Simulation summary

Pb2FeTaO6 (lead iron tantalate) in P4/mmm, no. 123 (biaxially strained by -1.2% in the (110) plane) was studied in DFT-r2SCAN (remark: not the ground state), where its optical reflectivity at a wavelength of 589 nm equals 22.46 %, its index of refraction n for 589 nm light equals 2.801, its imaginary refractive index (589 nm) equals 0.041, its index of refraction n for 193 nm light equals 2.119 and its imaginary refractive index (193 nm) equals 1.927. Within DFT-r2SCAN, high-pressure clinoenstatite (magnesium metasilicate) in C2/c, no. 15 (biaxially strained by +2% in the (100) plane) is found to have an optical reflectivity at a wavelength of 589 nm of 6.032 %, an index of refraction n for 589 nm light of 1.651, an imaginary refractive index (589 nm) of 0.000, an index of refraction n for 193 nm light of 1.880 and an imaginary refractive index (193 nm) of 0.059. Experimentally, unstrained MgSiO3 (clinoenstatite) has a refractive index of 1.66 (at 589 nm, single listed index).